Calculated properties

HfZrNbN3 (space group P3m1, No. 156), under uniaxial strain of +4.5% in the [0001] direction / DFT-PBE (remark: doubtful) / E(ε) − E(0) 21.62 meV atom⁻¹